Relaxed structures from a DFT study of interstitial C near the interface of nitrided SiO2 on the polar faces of 4H-SiC

They can include metastable forms and reference structures, such as a clean host or a free molecule. Learned potentials proposed many of the starting structures, and made any amorphous part.

A periodic cell (C84H3N13O62Si122, charge -2), relaxed in r2SCAN:
284
Lattice="11.0972 0 0 -0.4268 11.089 0 -0.4669 -0.38 26.8402" pbc="T T T"
C 7.978 0.7 0.533
C 2.025 2.056 0.695
C 6.335 6.507 0.734
C 3.283 7.28 0.676
C 0.204 7.945 0.664
C 10.126 2.937 0.777
C 1.213 5.05 0.836
N 5.397 9.559 0.836
N 5.002 1.377 0.898
N 7.088 3.602 0.949
N 4.191 4.276 0.95
N 8.366 8.78 0.857
N 2.445 10.247 0.911
N 10.539 10.97 0.868
N 9.244 5.818 0.972
Si 7.093 9.998 1.242
Si 1.573 0.321 1.346
Si 9.727 1.133 1.296
Si 6.673 1.9 1.347
Si 5.026 7.843 1.263
Si 1.991 8.547 1.312
Si 10.038 9.285 1.274
Si 4.135 10.757 1.343
Si 3.756 2.583 1.357
Si 0.763 3.326 1.412
Si 8.768 4.131 1.417
Si 5.837 4.769 1.429
Si 2.942 5.505 1.412
Si -0.163 6.242 1.442
Si 8.041 7.069 1.385
C 1.575 0.376 3.222
C 9.68 1.134 3.188
C 6.705 1.852 3.231
C 3.71 2.584 3.247
C 7.972 7.047 3.25
C 4.998 7.76 3.165
C 1.994 8.491 3.194
C 10.117 9.234 3.172
C 7.117 10.022 3.158
C 4.14 10.736 3.216
C 0.747 3.322 3.268
C 8.821 4.08 3.274
C 5.851 4.82 3.289
C 2.883 5.551 3.268
C -0.125 6.274 3.279
Si 3.727 9.005 3.823
Si 0.716 9.737 3.841
Si 8.824 10.489 3.817
Si 6.27 0.135 3.872
Si 3.282 0.86 3.887
Si 0.297 1.596 3.88
Si 8.403 2.347 3.885
Si 5.421 3.083 3.901
Si 2.449 3.821 3.91
Si 10.541 4.542 3.895
Si 7.553 5.321 3.916
Si 4.578 6.057 3.9
Si 1.589 6.773 3.874
Si 9.682 7.528 3.873
Si 6.698 8.289 3.85
C 1.585 6.777 5.74
C 9.679 7.523 5.738
C 3.752 9.007 5.692
C 0.72 9.732 5.715
C 8.813 10.49 5.698
C 6.269 0.134 5.769
C 3.283 0.862 5.778
C 0.297 1.595 5.767
C 8.407 2.342 5.774
C 5.425 3.086 5.785
C 2.442 3.827 5.789
C 10.539 4.535 5.751
C 7.553 5.316 5.793
C 4.574 6.058 5.784
C 6.697 8.274 5.755
Si -0.141 6.268 6.339
Si 2.055 8.52 6.307
Si 10.086 9.264 6.335
Si 1.573 0.348 6.404
Si 9.686 1.097 6.398
Si 6.703 1.851 6.42
Si 3.718 2.59 6.419
Si 0.728 3.325 6.412
Si 8.832 4.073 6.406
Si 5.845 4.82 6.427
Si 2.862 5.564 6.419
Si 7.983 7.044 6.416
Si 4.993 7.782 6.418
Si 7.125 9.994 6.402
Si 4.137 10.717 6.416
C 2.1 8.532 8.108
C -0.161 6.267 8.17
C 10.068 9.26 8.175
C 1.571 0.345 8.285
C 9.695 1.079 8.278
C 6.702 1.856 8.306
C 3.722 2.595 8.295
C 0.729 3.338 8.291
C 8.827 4.076 8.278
C 5.84 4.818 8.313
C 2.859 5.565 8.299
C 7.98 7.035 8.31
C 4.988 7.773 8.311
C 7.123 9.989 8.296
C 4.128 10.718 8.313
Si 0.344 8.033 8.6
Si 7.989 0.619 8.938
Si 4.989 1.35 8.945
Si 2.016 2.066 8.899
Si 10.095 2.818 8.875
Si 7.128 3.588 8.938
Si 1.137 5.133 8.91
Si 9.285 5.806 8.925
Si 8.427 8.767 8.929
Si 4.127 4.329 8.956
Si 6.269 6.551 8.953
Si 3.237 7.301 8.966
Si 5.412 9.492 8.955
Si 2.387 10.177 8.975
Si -0.535 10.907 8.957
C 0.763 8.214 10.201
C 10.089 2.823 10.73
C 7.991 0.634 10.843
C 5.003 1.372 10.843
C 2.032 2.068 10.764
C 7.136 3.594 10.836
C 1.141 5.122 10.785
C 9.281 5.781 10.839
C 8.417 8.79 10.84
C -0.117 -0.134 10.881
C 4.14 4.328 10.866
C 6.298 6.547 10.853
C 3.324 7.268 10.896
C 5.421 9.49 10.866
C 2.467 10.261 10.909
Si 0.73 3.343 11.182
Si 6.702 1.874 11.448
Si 8.866 4.056 11.441
Si 8.021 7.051 11.444
Si 1.599 0.367 11.518
Si 9.715 1.129 11.463
Si 3.7 2.597 11.464
Si 5.865 4.828 11.481
Si 2.839 5.565 11.503
Si 5.002 7.751 11.518
C 0.142 7.966 11.498
Si 1.972 8.495 11.497
Si 7.123 10 11.47
Si 4.151 10.736 11.495
Si -0.159 6.219 11.666
Si 10.068 9.293 11.655
C 0.727 3.324 12.915
C 6.684 1.889 13.326
C 8.018 7.064 13.326
C 9.719 1.178 13.379
C 3.689 2.608 13.381
C 8.901 4.049 13.371
C 5.91 4.837 13.408
C 7.117 10.021 13.377
C 4.151 10.717 13.397
C 1.595 0.406 13.519
C 2.829 5.503 13.458
C 4.993 7.733 13.453
C 2.029 8.496 13.489
C -0.144 6.184 13.615
C 10.075 9.363 13.564
Si 0.367 1.819 13.927
Si 8.401 2.372 13.94
Si 2.215 3.73 13.911
Si 7.676 5.336 13.94
Si 6.256 0.168 13.969
Si 3.33 0.884 14.018
Si 5.419 3.133 13.991
Si -0.375 4.348 13.989
Si 9.688 7.584 14.019
Si 6.718 8.269 13.995
Si 3.717 8.989 14.01
Si 8.791 10.579 14.041
Si 4.559 5.976 14.063
Si 1.581 6.739 14.132
Si 0.739 9.737 14.129
C 0.747 3.243 15.241
H 6.751 8.259 15.479
O 8.354 2.246 15.593
O 7.973 5.447 15.568
N 6.28 0.439 15.723
O 3.61 0.984 15.658
O 4.57 5.707 15.719
N 9.522 7.764 15.745
O 3.581 8.955 15.661
O 8.508 10.795 15.671
N 5.353 3.117 15.766
N 1.67 6.794 15.93
N 0.776 9.43 15.902
Si 7.883 0.82 16.231
Si 5.029 1.481 16.302
H 0.747 3.198 16.331
Si 2.188 8.441 16.327
Si 9.011 6.301 16.47
Si 5 4.507 16.735
Si -0.588 8.76 16.748
O 10.379 5.43 16.78
Si 0.636 6.258 17.218
O 6.109 5.158 17.748
O 7.872 0.954 17.817
O 3.895 3.952 17.843
O 8.234 6.734 17.799
O 0.042 7.673 17.801
O 4.886 1.532 17.929
O 2.607 8.415 17.88
O 9.76 9.677 17.867
Si 6.87 6.334 18.54
O 1.188 5.653 18.652
O 5.959 7.671 18.709
O 0.297 0.651 18.843
Si 3.991 2.615 18.761
O 2.516 2.007 19.019
Si 10.009 10.482 19.229
Si 7.613 0.413 19.298
O 6.041 10.343 19.349
Si 2.48 8.856 19.402
O 2.089 10.429 19.435
Si 1.729 0.746 19.598
O 9.01 -0.192 19.8
Si 5.546 8.836 19.755
O 7.416 5.803 19.966
Si 0.685 6.387 20.039
O 3.962 8.784 20.045
O 10.14 6.222 20.138
O 7.387 1.74 20.194
O 4.642 2.845 20.22
O 1.442 7.844 20.153
O -0.394 9.814 20.578
Si 8.799 5.532 20.763
O 8.92 3.902 20.902
O 1.398 0.875 21.197
O 6.253 8.44 21.151
Si 7.912 2.719 21.379
O 1.186 5.636 21.395
Si 5.121 2.627 21.741
Si 0.199 10.672 21.84
O 6.54 3.387 21.953
O 5.416 1.078 22.144
O 8.571 6.166 22.224
O 7.596 10.433 22.163
O 8.659 1.841 22.523
Si 6.609 9.21 22.508
O 3.958 3.121 22.735
O 10.522 0.035 22.799
O 1.259 9.895 22.793
Si 8.968 0.328 23.017
Si 1.279 5.781 22.993
O 5.303 9.814 23.236
O 2.334 6.924 23.429
Si 5.272 0.242 23.523
Si 7.721 6.621 23.496
O 7.333 8.178 23.475
O 1.813 4.377 23.562
O 6.387 5.715 23.642
O -0.117 6.131 23.715
O 3.712 0.222 23.861
Si 3.17 3.659 24.03
Si 2.031 10.353 24.151
O 8.608 -0.002 24.577
O 4.582 7.315 24.662
O 6.135 0.873 24.759
O 4.196 4.676 24.756
Si 5.289 5.86 24.81
O 8.622 6.526 24.812
Si 2.986 7.519 24.775
O 2.572 9.054 24.919
O 2.643 2.522 25.048
O 1.495 0.127 25.107
Si 10.116 6.044 25.084
O -0.059 2.152 25.186
O 8.264 2.361 25.33
O 9.976 4.457 25.424
Si 7.59 0.863 25.517
Si 1.416 1.647 25.672
Si 9.729 2.903 25.808
O 2.529 6.687 26.094
O -0.287 7.142 26.09
O 6.123 5.855 26.181
H 0.797 4.669 26.586

A periodic cell (C84H3N13O62Si122, charge -1, net moment 1 μB), relaxed in r2SCAN:
284
Lattice="11.0972 0 0 -0.4268 11.089 0 -0.4669 -0.38 26.8402" pbc="T T T"
C 7.979 0.687 0.535
C 2.016 2.044 0.71
C 3.275 7.273 0.69
C 0.197 7.933 0.681
C 10.12 2.926 0.792
C 6.33 6.5 0.752
N 4.994 1.361 0.915
C 1.205 5.042 0.857
N 8.364 8.769 0.88
N 5.395 9.55 0.859
N 2.438 10.233 0.935
N 10.533 10.955 0.891
N 7.083 3.592 0.964
N 4.182 4.267 0.966
N 9.238 5.808 0.998
Si 7.093 9.991 1.25
Si 9.719 1.12 1.306
Si 6.67 1.886 1.346
Si 5.016 7.837 1.279
Si 1.983 8.534 1.33
Si 10.035 9.273 1.294
Si 1.566 0.308 1.358
Si 3.747 2.572 1.361
Si 0.754 3.317 1.424
Si 8.765 4.12 1.429
Si 5.831 4.76 1.433
Si 2.934 5.498 1.423
Si 8.038 7.06 1.402
Si 4.128 10.741 1.358
Si -0.17 6.233 1.461
C 1.567 0.361 3.243
C 9.672 1.117 3.206
C 6.698 1.839 3.234
C 4.982 7.755 3.192
C 1.981 8.479 3.223
C 10.114 9.221 3.203
C 7.117 10.012 3.176
C 4.131 10.716 3.242
C 3.701 2.573 3.253
C 0.735 3.316 3.287
C 8.819 4.071 3.292
C 5.844 4.81 3.296
C 2.871 5.545 3.288
C -0.131 6.269 3.308
C 7.968 7.039 3.272
Si 8.825 10.47 3.842
Si 6.265 0.123 3.875
Si 3.276 0.851 3.89
Si 0.289 1.587 3.883
Si 8.393 2.336 3.886
Si 5.414 3.071 3.899
Si 2.442 3.81 3.913
Si 10.535 4.543 3.92
Si 7.544 5.31 3.92
Si 4.571 6.045 3.904
Si 1.58 6.767 3.904
Si 9.679 7.519 3.901
Si 6.688 8.281 3.857
Si 3.7 8.988 3.861
Si 0.711 9.721 3.87
C 8.823 10.462 5.744
C 6.265 0.12 5.772
C 3.279 0.853 5.78
C 0.287 1.587 5.77
C 8.395 2.333 5.775
C 5.417 3.073 5.785
C 2.435 3.812 5.792
C 10.535 4.548 5.795
C 7.543 5.305 5.797
C 4.567 6.044 5.789
C 1.576 6.768 5.788
C 9.677 7.515 5.782
C 6.684 8.265 5.761
C 3.701 8.985 5.763
C 0.716 9.717 5.762
Si 1.57 0.351 6.399
Si 9.674 1.094 6.389
Si 6.691 1.84 6.419
Si 3.713 2.577 6.417
Si 0.723 3.314 6.409
Si 8.819 4.064 6.406
Si 5.837 4.803 6.423
Si 2.863 5.54 6.416
Si -0.139 6.282 6.408
Si 7.966 7.031 6.413
Si 4.984 7.767 6.415
Si 1.998 8.491 6.412
Si 10.104 9.237 6.4
Si 7.116 9.982 6.404
Si 4.133 10.711 6.41
C 1.573 0.343 8.275
C 9.67 1.093 8.259
C 6.687 1.842 8.307
C 3.716 2.578 8.292
C 0.722 3.316 8.283
C 8.812 4.07 8.274
C 5.831 4.799 8.307
C 2.864 5.535 8.29
C -0.143 6.287 8.28
C 7.967 7.027 8.299
C 4.984 7.761 8.302
C 1.999 8.485 8.296
C 10.104 9.238 8.281
C 7.115 9.978 8.294
C 4.134 10.708 8.299
Si -0.142 -0.124 8.916
Si 7.973 0.614 8.94
Si 2.015 2.061 8.903
Si 10.082 2.823 8.871
Si 7.115 3.572 8.939
Si 1.149 5.068 8.9
Si 9.253 5.789 8.926
Si 6.259 6.526 8.941
Si 3.28 7.253 8.948
Si 0.284 8.007 8.933
Si 8.399 8.755 8.932
Si 2.43 10.204 8.943
Si 4.977 1.343 8.958
Si 4.128 4.298 8.959
Si 5.409 9.48 8.956
C 10.069 2.831 10.719
C -0.149 -0.113 10.791
C 7.975 0.624 10.833
C 2.015 2.046 10.764
C 7.119 3.578 10.829
C 1.147 5.077 10.762
C 9.256 5.792 10.82
C 6.263 6.521 10.83
C 3.279 7.235 10.843
C 0.276 8.01 10.829
C 8.402 8.762 10.82
C 2.432 10.184 10.827
C 4.968 1.343 10.857
C 4.126 4.291 10.864
C 5.406 9.472 10.858
Si 0.707 3.302 11.21
Si 9.705 1.142 11.445
Si 8.843 4.06 11.439
Si 7.975 7.036 11.43
Si 1.57 0.328 11.451
Si 6.678 1.853 11.458
Si 3.67 2.563 11.519
Si 5.843 4.799 11.482
Si 2.833 5.512 11.494
Si -0.135 6.281 11.466
Si 4.98 7.731 11.489
Si 1.991 8.46 11.468
Si 10.11 9.273 11.453
Si 7.117 9.989 11.465
Si 4.12 10.708 11.518
C 0.675 3.352 12.941
C 1.743 0.107 13.256
C 9.692 1.207 13.334
C 6.658 1.877 13.328
C 7.982 7.055 13.293
C 2.005 8.377 13.346
C 3.647 2.587 13.435
C 8.865 4.079 13.354
C 5.878 4.813 13.392
C 2.815 5.47 13.421
C -0.153 6.312 13.397
C 4.976 7.697 13.402
C 10.114 9.305 13.358
C 7.146 10.006 13.353
C 4.167 10.691 13.42
Si 8.371 2.376 13.918
Si 2.163 3.737 13.942
Si -0.423 4.514 13.883
Si 7.624 5.339 13.925
Si 9.654 7.604 13.937
Si 3.7 8.956 13.926
Si 8.847 10.572 13.937
Si 6.28 0.137 13.98
Si 5.388 3.107 14.005
Si 4.535 5.945 14.046
Si 6.697 8.263 13.963
Si 0.764 9.614 13.99
Si 1.565 6.685 14.066
Si 3.269 0.86 14.164
Si 0.147 2.083 14.182
C 1.453 0.944 14.458
C 0.593 3.65 15.261
H 6.699 8.248 15.445
O 7.907 5.493 15.544
O 3.508 8.846 15.55
O 8.447 2.213 15.567
O 8.662 10.747 15.586
N 6.428 0.398 15.726
O 3.838 0.891 15.744
O 4.544 5.663 15.693
N 9.498 7.803 15.657
N 5.448 3.105 15.771
N 0.776 9.368 15.764
N 1.602 6.738 15.856
Si 8.035 0.759 16.197
Si 5.207 1.461 16.347
H 0.563 3.692 16.346
Si 2.145 8.369 16.278
Si 8.923 6.384 16.438
Si 5.026 4.489 16.725
Si -0.591 8.795 16.666
O 10.25 5.497 16.807
Si 0.566 6.25 17.174
O 6.116 5.182 17.724
O 8.137 6.891 17.732
O 0.048 7.71 17.715
O 8.031 0.883 17.784
O 3.93 3.92 17.826
O 2.623 8.345 17.811
O 9.827 9.733 17.807
O 5.07 1.567 17.976
Si 6.832 6.383 18.52
O 1.131 5.648 18.603
Si 4.051 2.587 18.749
O 5.868 7.671 18.712
O 0.25 0.716 18.881
O 2.58 1.945 18.933
Si 10.022 10.484 19.215
Si 7.648 0.377 19.258
Si 2.453 8.839 19.32
O 2.004 10.389 19.262
O 6.032 10.353 19.285
Si 1.735 0.735 19.537
Si 5.503 8.871 19.733
O 8.57 10.784 19.798
O 7.431 5.839 19.917
Si 0.672 6.375 20.012
O 3.915 8.852 20.008
O 7.431 1.715 20.142
O 10.129 6.236 20.116
O 1.435 7.827 20.091
O 4.613 2.84 20.241
O -0.362 9.812 20.553
Si 8.793 5.528 20.73
O 8.918 3.899 20.837
O 6.213 8.483 21.128
O 1.497 0.831 21.158
Si 7.928 2.706 21.33
O 1.176 5.646 21.381
Si 5.132 2.616 21.745
Si 0.236 10.672 21.812
O 6.558 3.373 21.908
O 5.432 1.066 22.145
O 8.558 6.118 22.21
O 7.604 10.433 22.172
O 8.67 1.848 22.494
Si 6.607 9.214 22.494
O 10.548 0.068 22.748
O 4.002 3.111 22.776
O 1.262 9.89 22.799
Si 8.991 0.339 22.994
Si 1.284 5.774 22.982
O 5.313 9.806 23.254
O 2.337 6.914 23.437
O 7.332 8.154 23.431
Si 5.278 0.234 23.526
O 1.83 4.365 23.532
Si 7.717 6.599 23.478
O 6.38 5.7 23.657
O -0.106 6.114 23.724
O 3.718 0.219 23.871
Si 3.179 3.658 24.04
Si 2.034 10.35 24.153
O 8.645 0.021 24.565
O 4.579 7.314 24.691
O 6.145 0.863 24.764
O 4.183 4.682 24.788
Si 5.286 5.858 24.826
O 8.624 6.523 24.795
Si 2.98 7.514 24.785
O 2.567 9.051 24.929
O 1.5 0.125 25.116
O 2.635 2.531 25.067
Si 10.115 6.041 25.084
O -0.063 2.15 25.201
O 8.259 2.367 25.343
Si 7.603 0.858 25.505
O 9.973 4.459 25.452
Si 1.414 1.643 25.677
Si 9.726 2.902 25.817
O 2.513 6.691 26.111
O -0.301 7.135 26.108
O 6.126 5.857 26.2
H 0.783 4.668 26.607

A periodic cell (C84H3N13O62Si122, charge -1, net moment 1 μB), relaxed in r2SCAN:
284
Lattice="11.0972 0 0 -0.4268 11.089 0 -0.4669 -0.38 26.8402" pbc="T T T"
C 7.975 0.71 0.525
C 2.012 2.066 0.705
C 6.327 6.526 0.743
C 3.273 7.294 0.679
C 0.196 7.957 0.67
C 10.117 2.948 0.782
C 1.203 5.066 0.846
N 5.392 9.573 0.847
N 4.991 1.385 0.902
N 7.08 3.618 0.95
N 8.361 8.794 0.868
N 2.437 10.258 0.924
N 10.53 10.979 0.879
N 4.18 4.293 0.955
N 9.236 5.834 0.986
Si 7.09 10.014 1.239
Si 1.563 0.331 1.349
Si 9.716 1.143 1.295
Si 6.667 1.911 1.332
Si 3.745 2.597 1.349
Si 5.014 7.861 1.27
Si 1.982 8.559 1.317
Si 10.032 9.297 1.28
Si 4.126 10.766 1.346
Si 0.75 3.342 1.413
Si 8.762 4.146 1.415
Si 5.828 4.786 1.421
Si 2.931 5.523 1.414
Si -0.171 6.259 1.449
Si 8.035 7.085 1.391
C 1.564 0.386 3.231
C 9.668 1.143 3.194
C 6.696 1.865 3.219
C 3.701 2.6 3.24
C 4.98 7.782 3.183
C 1.98 8.504 3.21
C 10.111 9.247 3.19
C 7.115 10.037 3.165
C 4.13 10.742 3.23
C 0.731 3.344 3.274
C 8.815 4.099 3.277
C 5.842 4.839 3.284
C 2.87 5.572 3.276
C -0.133 6.296 3.295
C 7.965 7.066 3.261
Si 6.685 8.307 3.849
Si 8.822 10.495 3.83
Si 6.265 0.15 3.862
Si 3.275 0.878 3.874
Si 0.286 1.613 3.867
Si 8.391 2.364 3.872
Si 5.415 3.099 3.882
Si 2.441 3.838 3.897
Si 10.53 4.572 3.904
Si 7.542 5.338 3.91
Si 4.57 6.072 3.895
Si 1.577 6.793 3.892
Si 9.675 7.545 3.888
Si 3.698 9.015 3.85
Si 0.708 9.745 3.855
C 0.712 9.741 5.746
C 8.82 10.489 5.731
C 6.267 0.148 5.759
C 3.28 0.882 5.761
C 0.284 1.617 5.75
C 8.393 2.365 5.76
C 5.423 3.105 5.765
C 2.435 3.844 5.774
C 10.528 4.582 5.775
C 7.541 5.336 5.788
C 4.566 6.074 5.78
C 1.572 6.794 5.776
C 9.671 7.541 5.767
C 6.68 8.293 5.756
C 3.698 9.013 5.753
Si 1.568 0.378 6.372
Si 9.67 1.124 6.368
Si 6.692 1.87 6.406
Si 3.721 2.611 6.386
Si 0.715 3.35 6.379
Si 8.816 4.095 6.395
Si 5.837 4.834 6.415
Si 2.862 5.571 6.407
Si -0.145 6.313 6.396
Si 7.964 7.06 6.41
Si 4.98 7.795 6.412
Si 1.992 8.516 6.398
Si 10.1 9.26 6.383
Si 7.115 10.008 6.398
Si 4.134 10.741 6.392
C 1.571 0.376 8.243
C 9.664 1.123 8.234
C 0.712 3.36 8.242
C 6.687 1.873 8.296
C 3.732 2.617 8.251
C 8.811 4.1 8.265
C 5.831 4.833 8.303
C 2.865 5.571 8.283
C -0.151 6.322 8.27
C 7.965 7.057 8.302
C 4.977 7.792 8.304
C 1.99 8.51 8.282
C 10.099 9.257 8.262
C 7.114 10.005 8.293
C 4.137 10.74 8.279
Si 2.023 2.121 8.82
Si -0.156 -0.106 8.869
Si 7.97 0.643 8.929
Si 4.975 1.376 8.938
Si 10.082 2.849 8.852
Si 7.115 3.602 8.933
Si 4.127 4.331 8.949
Si 1.146 5.109 8.88
Si 9.252 5.816 8.928
Si 6.256 6.559 8.944
Si 0.278 8.037 8.937
Si 8.402 8.784 8.939
Si 2.435 10.226 8.903
Si 3.27 7.291 8.955
Si 5.406 9.512 8.953
C 2.036 2.131 10.644
C -0.158 -0.107 10.727
C 10.076 2.847 10.701
C 1.147 5.126 10.735
C 7.974 0.65 10.823
C 4.965 1.375 10.845
C 7.121 3.607 10.825
C 9.256 5.814 10.827
C 6.258 6.559 10.839
C 0.268 8.034 10.848
C 8.409 8.793 10.84
C 2.436 10.212 10.779
C 4.125 4.326 10.864
C 3.26 7.288 10.864
C 5.397 9.507 10.861
Si 1.579 0.415 11.23
Si 0.721 3.348 11.156
Si 9.717 1.148 11.427
Si 6.681 1.881 11.45
Si 8.855 4.073 11.437
Si 7.978 7.062 11.443
Si 3.658 2.588 11.499
Si 5.842 4.829 11.476
Si 2.826 5.554 11.489
Si -0.133 6.295 11.486
Si 4.968 7.77 11.5
Si 1.961 8.525 11.501
Si 10.13 9.306 11.484
Si 7.112 10.018 11.465
Si 4.098 10.744 11.497
C 1.411 0.693 12.912
C 0.712 3.395 12.88
C 9.705 1.184 13.32
C 6.665 1.896 13.323
C 7.986 7.071 13.312
C 3.641 2.594 13.447
C 8.882 4.067 13.353
C 5.878 4.84 13.384
C 2.813 5.524 13.418
C -0.15 6.285 13.434
C 4.956 7.738 13.422
C 1.944 8.511 13.411
C 10.136 9.335 13.427
C 7.111 10.027 13.357
C 4.093 10.724 13.422
Si 0.35 1.851 13.912
Si 8.404 2.369 13.924
Si 2.175 3.769 13.918
Si -0.388 4.422 13.905
Si 7.635 5.334 13.92
Si 6.253 0.172 13.976
Si 5.401 3.136 14.004
Si 4.534 5.977 14.048
Si 9.668 7.598 13.976
Si 6.687 8.281 13.977
Si 3.659 8.982 13.976
Si 8.828 10.575 13.954
Si 1.544 6.722 14.09
Si 3.321 0.879 14.243
C 1.56 0.39 14.343
Si 0.713 9.707 14.297
C 0.712 3.427 15.205
O 7.887 5.436 15.546
H 6.7 8.272 15.459
O 8.446 2.208 15.571
O 3.472 8.846 15.605
O 8.627 10.735 15.602
N 6.399 0.424 15.723
O 4.543 5.69 15.696
N 9.495 7.719 15.705
O 3.812 1.012 15.816
N 5.473 3.148 15.771
N 1.611 6.672 15.892
N 0.74 9.241 15.993
Si 8.019 0.763 16.201
H 0.709 3.418 16.296
Si 5.233 1.524 16.372
Si 8.949 6.265 16.44
Si 2.151 8.281 16.367
Si 5.01 4.512 16.73
O 10.288 5.357 16.741
Si 10.461 8.643 16.806
Si 0.576 6.122 17.195
O 8.008 0.877 17.788
O 3.898 3.912 17.805
O 6.079 5.184 17.76
O 8.208 6.738 17.772
O -0.012 7.526 17.819
O 2.661 8.194 17.882
O 9.725 9.571 17.916
O 5.125 1.615 18
Si 6.857 6.352 18.545
O 1.14 5.53 18.633
Si 4.043 2.591 18.747
O 5.956 7.692 18.695
O 0.301 0.583 18.806
O 2.608 1.861 18.89
Si 10.01 10.431 19.243
Si 7.648 0.398 19.277
O 2.054 10.3 19.286
O 6.054 10.349 19.323
Si 2.495 8.749 19.372
Si 1.768 0.649 19.499
Si 5.552 8.85 19.748
O 9.025 -0.213 19.832
O 7.409 5.821 19.965
Si 0.672 6.308 20.02
O 3.966 8.78 20.041
O 7.396 1.736 20.147
O 10.129 6.193 20.137
O 1.454 7.753 20.13
O 4.565 2.875 20.246
O -0.377 9.773 20.587
Si 8.785 5.52 20.762
O 8.904 3.892 20.877
O 1.496 0.799 21.11
O 6.27 8.455 21.138
Si 7.896 2.709 21.349
O 1.168 5.58 21.396
Si 5.097 2.634 21.744
Si 0.234 10.669 21.813
O 6.526 3.383 21.917
O 5.398 1.08 22.132
O 8.561 6.142 22.23
O 7.629 10.417 22.182
O 8.632 1.842 22.509
Si 6.62 9.209 22.504
O 10.559 0.108 22.742
O 3.968 3.127 22.775
O 1.26 9.899 22.806
Si 8.997 0.343 23
Si 1.271 5.766 22.991
O 5.307 9.816 23.217
O 2.324 6.917 23.423
Si 5.273 0.241 23.51
Si 7.713 6.608 23.498
O 7.316 8.161 23.475
O 1.809 4.375 23.591
O 6.38 5.7 23.657
O -0.12 6.133 23.718
O 3.72 0.218 23.883
Si 3.17 3.666 24.058
Si 2.031 10.355 24.161
O 8.659 0.027 24.572
O 6.155 0.865 24.74
O 4.569 7.319 24.662
O 4.188 4.683 24.795
Si 5.281 5.868 24.82
O 8.617 6.528 24.816
Si 2.972 7.516 24.77
O 2.557 9.05 24.93
O 1.495 0.131 25.12
O 2.644 2.525 25.076
Si 10.113 6.054 25.084
O -0.064 2.16 25.193
O 8.259 2.379 25.332
O 9.978 4.471 25.444
Si 7.606 0.87 25.494
Si 1.409 1.652 25.676
Si 9.725 2.916 25.807
O 2.518 6.693 26.101
O -0.296 7.154 26.098
O 6.121 5.889 26.192
H 0.784 4.693 26.597
